Calculated properties

transition-state theory on ωB97M-V//r²SCAN+rVV10 predicts that the etch step H(g) → H (on its neighbour O), with none of the surface's bonds parted (the first reaction of H• near the Si-O back bond of (*O)2(*S)SiF; S in place of one of the site's O neighbours) on α-cristobalite SiO2(101) with 4.9 single silanols per nm² (1.63 nm² cell) (remark: r2SCAN+rVV10 missed its lab check on barriers; another bond may react more easily; semilocal DFT tends to lower or remove radicals' barriers) has a log10 of the rate of passing over the activation barrier in s⁻¹ per available site, gas reactant at 1 Torr, 25 °C of -25.6, a log10 of the rate of passing over the activation barrier in s⁻¹ per available site, gas reactant at 1 Torr, 250 °C of -12.5 and a log10 of the rate of passing over the activation barrier in s⁻¹ per available site, gas reactant at 1 Torr, 600 °C of -5.5. transition-state theory on rev-vdW-DF2//r²SCAN+rVV10 predicts that the reaction H(g) + F* → HF(g) (abstraction by a radical) at a surface C atom on 4H-SiC(000-1) with all other surface sites terminated by H (an adjacent carbon terminated by hydrogen, lateral cell area 0.98 nm²) (remark: r2SCAN+rVV10 missed its lab check on barriers) has a log10 of the pseudo-first-order rate constant (s⁻¹) for reaction of a free site with the gas at 1 Torr and 1100 °C of 5.1 and a log10 of the pseudo-first-order rate constant (s⁻¹) for reaction of a free site with the gas at 1 Torr and 1350 °C of 5.3.